Within PBEsol+SOC, Zr_Ta (site 1 of 3) in ordered Ta0.875Nb0.125 in I4/mmm, tetragonal (14.3% Zr doping) is found to have a near-Fermi-level density of states (DOS, window half-width ≈ 0.4 eV) of 1.447 states/eV per atom. Within rMS-RPBEl, La2Al2Ge (100) in Cmcm, orthorhombic (4.1 Å thick layer) (remark: doubtful: it includes the strain energy of another functional's geometry) is found to have a surface energy of 0.94 J m⁻². Within PBEsol, W-site vanadium in SrWGaO5 in C2/c, monoclinic (1 of 4 replaced) is found to have a near-Fermi-level density of states (DOS, window half-width ≈ 0.4 eV) of 0.305 states/eV per atom, a spin polarisation near the Fermi level of 31.63 %, a total spin magnetic moment of the cell of 2.679 Bohr magnetons and a maximum local spin moment of 1.220 Bohr magnetons. CrNi5 (101) in P4/mmm, tetragonal (9.5 Å thick layer) was studied in LDA (remark: doubtful: it includes the strain energy of another functional's geometry), where its surface energy equals 3.22 J m⁻².